DFT results

Hg4ZnSe2Te3 (Imm2) by PET-OMAD-S (machine-learned potential) → bulk modulus K 46 GPa
Be2PbS3 (P-3m1) by PET-MAD-S 1.6 (machine-learned potential) → bulk modulus K 92 GPa
W3Rh2Pt (P4/mmm) by HSE06 → bulk modulus K 330 GPa
Sr2ThLi2Se5 (C2/m) by PBEsol → bulk modulus K 44 GPa
HfTi2N2 (Immm) by PBEsol → bulk modulus K 214 GPa
Sr2CuO2Br (R-3m) by r2SCAN → bulk modulus K 53 GPa
ZrTiZn (I4mm) by PBEsol → bulk modulus K 112 GPa
BaSrGe2O6 (Fm-3m) by PBEsol → bulk modulus K 171 GPa